Formula  Symmetry  Case  Method  Remark  Result
SnIr₇  Fm-3m  +0.8% uniaxial strain parallel to [110]  DFT-r2SCAN  -  calculated density 20.37 g cm⁻³; mean NN distance 2.758 Å; shortest center-to-vertex distance in the Ir coordination polyhedron 2.758 Å; maximum first-shell bond length around iridium 2.782 Å; average lateral strain -0.211 %
ZnAg₂AsSeS₃  Cm  Cm configuration, 50% heteroatomic pairs  DFT-r2SCAN  -  calculated density 4.825 g cm⁻³; mean NN distance 2.334 Å; unit cell dimension a 11.67 Å; lattice parameter b 7.829 Å; unit-cell edge length c 8.028 Å; conventional-cell β 94.46 degrees
ZrVFe2Ir2Ga2  P-4m2  -  DFT-PBEsol  -  calculated density 11.80 g cm⁻³; mean NN distance 2.568 Å; unit cell dimension a 4.147 Å; unit-cell edge length c 6.362 Å; mean V-site bond distance (CN = 8) 2.536 Å
Al₂MgSiO₆  P-3m1  -  r2SCAN+D3(BJ)  -  calculated density 3.383 g cm⁻³; mean NN distance 1.791 Å; unit cell dimension a 2.886 Å; unit-cell edge length c 13.77 Å; mean Si-site bond distance (CN = 6) 1.866 Å
ordered HgSn₀.₅Si₀.₅P₂  Fmm2  -  DFT-r2SCAN  -  calculated density 6.009 g cm⁻³; mean NN distance 2.374 Å
Al₄Ni₂CuMn  P4/mmm  -  DFT-PBEsol  -  calculated density 5.811 g cm⁻³; mean NN distance 2.498 Å; unit cell dimension a 3.996 Å; unit-cell edge length c 6.152 Å; mean Cu-site bond distance (CN = 8) 2.570 Å
PtNi3Si2  P-6m2  -  DFT-r2SCAN  -  calculated density 9.947 g cm⁻³; mean NN distance 2.352 Å; unit cell dimension a 3.999 Å; unit-cell edge length c 5.152 Å; mean Pt-site bond distance (CN = 11) 2.559 Å
HgGeS  Pmn2₁  -  DFT-PBEsol  -  calculated density 7.350 g cm⁻³; mean NN distance 2.650 Å; unit cell dimension a 3.523 Å; unit-cell edge length c 5.364 Å; mean S-site bond distance (CN = 3) 2.450 Å
RhYbLiSb  F-43m  -  DFT-r2SCAN  -  calculated density 9.306 g cm⁻³; mean NN distance 2.862 Å; unit cell dimension a 6.610 Å; mean Yb-site bond distance (CN = 8) 2.862 Å
Ga₃La  I4/mmm  -  DFT-r2SCAN  -  calculated density 6.656 g cm⁻³; mean NN distance 2.824 Å; unit cell dimension a 7.463 Å; unit-cell edge length c 12.47 Å; mean La-site bond distance (CN = 12) 3.306 Å
Ga₂Cr₂La  I4/mmm  -  DFT-PBEsol  -  calculated density 6.793 g cm⁻³; mean NN distance 2.682 Å; unit cell dimension a 3.981 Å; unit-cell edge length c 11.80 Å; mean La-site bond distance (CN = 8) 3.106 Å
CsCl-type LaSb  -  -  DFT-r2SCAN  -  calculated density 6.908 g cm⁻³; mean NN distance 3.440 Å; unit cell dimension a 3.972 Å; mean Sb-site bond distance (CN = 8) 3.440 Å
SnNi₄Nd  Cmmm  -  DFT-PBEsol  -  calculated density 9.129 g cm⁻³; mean NN distance 2.518 Å; unit cell dimension a 5.045 Å; lattice parameter b 8.809 Å; unit-cell edge length c 4.074 Å; mean Sn-site bond distance (CN = 8) 2.583 Å
MgGa2Se4  P-42m  -  DFT-HSE06  -  calculated density 4.469 g cm⁻³; mean NN distance 2.451 Å; unit cell dimension a 5.487 Å; unit-cell edge length c 5.919 Å; mean Ga-site bond distance (CN = 4) 2.431 Å
Nb₂C₃  Cmcm  -  DFT-r2SCAN  -  calculated density 7.235 g cm⁻³; mean NN distance 1.873 Å; unit cell dimension a 2.910 Å; lattice parameter b 17.95 Å; unit-cell edge length c 3.899 Å; avg. 1NN shell distance (C site) 2.009 Å
Au₅Mn₃  P4/mmm  -  DFT-r2SCAN  -  calculated density 14.28 g cm⁻³; mean NN distance 2.764 Å; unit cell dimension a 3.378 Å; unit-cell edge length c 11.71 Å; avg. 1NN shell distance (Mn site) 2.939 Å
La8Cu2Ag  C2/m  -  DFT-r2SCAN  -  calculated density 6.616 g cm⁻³; mean NN distance 2.968 Å; unit cell dimension a 18.87 Å; lattice parameter b 5.283 Å; unit-cell edge length c 7.131 Å; conventional-cell β 108.1 degrees
Na₂BaGeSSe₃  Cmm2  -  DFT-HSE06  -  calculated density 3.986 g cm⁻³; mean NN distance 2.553 Å; unit cell dimension a 10.01 Å; lattice parameter b 10.84 Å; unit-cell edge length c 8.060 Å
AuAs₃O₆  P2/m  -  DFT-PBEsol  -  calculated density 6.558 g cm⁻³; mean NN distance 1.997 Å; unit cell dimension a 3.922 Å; lattice parameter b 5.182 Å; unit-cell edge length c 6.552 Å; conventional-cell β 100.1 degrees
Ni7PdIn4  P-6m2  -  DFT-r2SCAN  -  calculated density 9.532 g cm⁻³; mean NN distance 2.519 Å; unit cell dimension a 4.325 Å; unit-cell edge length c 10.50 Å; mean Pd-site bond distance (CN = 11) 2.731 Å
MoHfPtS₆  P3m1  -  r2SCAN+rVV10  -  calculated density 6.192 g cm⁻³; mean NN distance 2.448 Å; unit cell dimension a 3.483 Å; unit-cell edge length c 16.90 Å; mean Hf-site bond distance (CN = 6) 2.507 Å
SrNa₄CSe  P-6m2  -  DFT-r2SCAN  -  calculated density 2.632 g cm⁻³; mean NN distance 2.793 Å; unit cell dimension a 4.782 Å; unit-cell edge length c 8.617 Å; mean Se-site bond distance (CN = 2) 2.786 Å
Ir₃MnLa₂As₄  P-4m2  -  DFT-r2SCAN  -  calculated density 10.53 g cm⁻³; mean NN distance 2.653 Å; unit cell dimension a 4.355 Å; unit-cell edge length c 10.05 Å; avg. 1NN shell distance (Ir site) 2.500 Å
AlPdPtPr  P6₃mc  -  DFT-PBEsol  -  calculated density 10.22 g cm⁻³; mean NN distance 2.695 Å; unit cell dimension a 4.340 Å; unit-cell edge length c 9.354 Å; mean Al-site bond distance (CN = 6) 2.605 Å
Al₂AuNi₃  P6/mmm  -  DFT-r2SCAN  -  calculated density 8.190 g cm⁻³; mean NN distance 2.457 Å; unit cell dimension a 5.048 Å; unit-cell edge length c 3.923 Å; mean Al-site bond distance (CN = 9) 2.601 Å
SnIrZrLi  P4₂/mmc  -  DFT-r2SCAN  -  calculated density 9.855 g cm⁻³; mean NN distance 2.835 Å
CrGa3  I4/mmm  -  DFT-r2SCAN  not the ground state  calculated density 7.302 g cm⁻³; mean NN distance 2.687 Å; unit cell dimension a 3.801 Å; unit-cell edge length c 16.45 Å; mean Ga-site bond distance (CN = 12) 2.762 Å
InCr4NiSe8  F-43m  +1.5% uniaxial strain along [001]  DFT-r2SCAN  -  calculated density 5.630 g cm⁻³; mean NN distance 2.504 Å; shortest center-to-vertex distance in the In coordination polyhedron 2.561 Å; maximum first-shell bond length around indium 2.561 Å; average lateral strain -0.589 %
K2NiF4-type HfSr₂O₄  -  -  DFT-HSE06  -  calculated density 6.552 g cm⁻³; mean NN distance 2.156 Å; unit cell dimension a 4.079 Å; unit-cell edge length c 12.73 Å; mean Sr-site bond distance (CN = 9) 2.784 Å
Pb₂CaTe₃  Immm  -  DFT-r2SCAN  -  calculated density 6.756 g cm⁻³; mean NN distance 3.229 Å; unit cell dimension a 4.590 Å; lattice parameter b 6.492 Å; unit-cell edge length c 13.81 Å; mean Pb-site bond distance (CN = 6) 3.262 Å
Sr2Fe2BiPN  Cm  -  DFT-PBEsol  -  calculated density 6.611 g cm⁻³; mean NN distance 2.220 Å; unit cell dimension a 11.24 Å; lattice parameter b 3.983 Å; unit-cell edge length c 7.300 Å; conventional-cell β 123.8 degrees
Cr₂Ca₂O₅  P4/mmm  -  DFT-r2SCAN  not the ground state  calculated density 4.134 g cm⁻³; mean NN distance 2.046 Å; unit cell dimension a 3.820 Å; unit-cell edge length c 7.271 Å; mean Cr-site bond distance (CN = 5) 1.912 Å